PET-MAD-S 1.6 (machine-learned potential) gives the (100) face of orthorhombic KCuS2 (Cmcm, #63) (10.8-Å-thick slab) a surface energy σ of 0.23 J m-2.

r²SCAN gives substitutional aluminum on the nickel site (site 6 of 6) in monoclinic Pt2Ni6GeSi7 (Pm, #6) (dopant: Al, 16.7%) an average DOS within approximately ±0.4 eV of the Fermi level of 0.315 states/eV per atom.

HSE06@PBE predicts that the (010) face of ferroelectric NaNO2 (5.5-Å-thick slab) has a calculated direct gap Eg,dir of 4.539 eV. As measured, bulk NaNO2 (Imm2) has an optical gap of 3.14 eV (293 K).

GGA-PBEsol gives L11 CoPt a cell length a of 2.668 angstrom, a c-axis length of 12.71 angstrom, a crystallographic density Dx of 16.15 g/cc, an average nearest-neighbor distance of 2.619 angstrom and a shortest interatomic distance of 2.619 angstrom. Measurements on CoPt (P4/mmm) find a density of 15.7 g/cm³ (permanent-magnet alloy, 76.7 wt% Pt).

LDA gives a freestanding sheet of rhombohedral Mo3Se4 (R-3m, #166) (2 ML) an average DOS within approximately ±0.2 eV of the Fermi level of 0.591 states/eV per atom.

PW91 predicts that the (110) face of L10 MgIn (13.9-Å-thick slab) (remark: doubtful: it includes the strain energy of another functional's geometry) has a surface energy σ of 0.54 J m-2.

GGA-PBEsol gives a neutral H interstitial in Sr3Ir2O7 (Ccce) (48-atom cell, from the pure elements) a formation energy of 0.16 eV.

PET-MAD-S 1.6 (machine-learned potential) predicts that Sc3Al2N5 (C2/m) has a cell volume per atom of 10.1 Å3/atom.

PBE+D3(BJ) predicts that a neutral missing sulfur atom (site 7 of 7) in trigonal Ta3NbS7Se (P3m1, #156) (36-site supercell) (remark: doubtful) has an average DOS within approximately ±0.4 eV of the Fermi level of 0.587 states/eV per atom.

LDA predicts that orthorhombic Sc2HfZrCo4In2 (Amm2, #38) has a heat of formation of -0.42 eV per atom.

HSE06 predicts that the (11-20) face of rhombohedral MgZrN2 (R-3m, #166) (8.0-Å-thick slab) has a calculated electronic band gap of 1.75 eV.

LDA predicts that the (110) surface of Fe2CoNiB2 (Fmm2) (3.5 Å film) has a surface energy σ of 3.08 J m-2.

GGA-PBEsol gives a freestanding sheet of Sn4S2TeSe a valence band maximum below the vacuum level of 4.22 eV.

LDA predicts that hexagonal HfC (P63/mmc, #194) has an average DOS within approximately ±0.4 eV of the Fermi level of 0.101 states/eV per atom.

SevenNet-0 (machine-learned potential) gives rhombohedral ordered ZnS0.5Te0.5 (R3m, #160) a cell volume per atom of 24.8 Å3/atom.

GGA-PBEsol predicts that substitutional nitrogen on the oxygen site (site 2 of 3) in orthorhombic ordered Hf0.25Ti0.75O2 (Cmmm, #65) (dopant: N, 6.25%) has a cell length a of 6.566 angstrom, a b-axis lattice constant of 6.648 angstrom, a c-axis length of 6.058 angstrom, an average distance from the dopant site to its 3 nearest neighbors of 2.026 angstrom and an atomic volume change ΔΩ/Ω0 of 0.838 %.